DFT-PBEsol predicts that orthorhombic hafnium germanate in Cmmm has a transverse speed of sound in a polycrystal of 3.808 km/s and an elastic Debye temperature of 569.6 K.

DFT-PBEsol gives tetragonal Al₄Fe₅Ge in P4/mmm a transverse speed of sound in a polycrystal of 4.119 km/s and an elastic Debye temperature of 604.0 K.

DFT-PBEsol gives orthorhombic CaInLaSn in Amm2 a transverse speed of sound in a polycrystal of 2.132 km/s and an elastic Debye temperature of 226.2 K.

DFT-r2SCAN predicts that hexagonal IrMnP in P6̄2m has a transverse speed of sound in a polycrystal of 1.953 km/s and an elastic Debye temperature of 274.5 K.

rVV10 predicts that orthorhombic C₄H₄I₂ZnN₂ in Imma has a transverse speed of sound in a polycrystal of 1.516 km/s and an elastic Debye temperature of 204.7 K.

DFT-PBEsol gives tetragonal NbNiPt₂ in I4/mmm (cell parameters taken from HfPt₂Ni) a transverse speed of sound in a polycrystal of 2.619 km/s and an elastic Debye temperature of 353.7 K.

MACE-MPA-0 (machine-learned potential) gives monoclinic AgCu₃O₄ in P2 a transverse speed of sound in a polycrystal of 1.730 km/s and an elastic Debye temperature of 255.4 K.

PET-OMAD-S (machine-learned potential) gives Lu2AsTe in P-6m2 a transverse speed of sound in a polycrystal of 1.695 km/s and an elastic Debye temperature of 193.0 K.